Q: What does HSE06 on r2SCAN+rVV10 geometries give for antipolar o-HfO$_{2}$ (Pbca) with 6.25% Gd cation substitution compensated by 1.56% vacancies on the O sublattice (on a (001) polar-phase template at +3% epitaxial strain, in its own energetically favored orientation, one Hf$_{30}$Gd$_{2}$O$_{63}$ quasirandom configuration) (remark: not checked against measurements; 4f levels left out)?
A: The highest filled level relative to the polar Pca21 film's (aligned at the anions) is 0.02 eV and the lowest empty level relative to the polar Pca21 film's (aligned at the anions) is 0.55 eV.

Q: What does HSE06 give for a Hf atom (bonded to 5 O at 1.96 to 2.17 Å; 6.1 Å from the defect's centre; 1.2 Å into the monoclinic HfO2 from the interface) at an O vacancy with added 2 H (charge +4; 0.5 Å into the amorphous SiO2 from the interface) in a stack of m-HfO$_{2}$(001)/a-SiO$_{2}$ heterostructure (remark: one small model of the interface; atoms move off their sites; the passivant doesn't stay bonded at the defect)?
A: The intrinsic-atomic-orbital (IAO) charge of Hf (ground state) is 1.60 e.

Task: estimate the DD-r2SCAN result for N on O's site next to Sc on Zr's site in monoclinic ZrO2 in P21/c (in its lowest form at each charge) (remark: not checked against measurements).
Answer: relaxation volume (charge +1, Fermi level at the valence band top) 1.9 Å³ and relaxation volume (charge +1, Fermi level at the conduction band bottom) 2.2 Å³

Q: What does PBEsol give for the band of the O-H stretch of weakly hydrogen-bonded OH bonded to two Al (the higher in wavenumber of 2 such; 2 modes per cell) at the reacting site after the step Ru(chd)(CO)3 → Ru(chd)(CO)2* + CO (chd = 1,3-cyclohexadiene) on hydroxylated α-Al2O3(0001), with 15.3 bridging OH per nm² (1.4 nm² cell) (remark: not checked against measurements; the product may have lower forms)?
A: The infrared intensity (per cell, field normal to the surface) is 63 km/mol.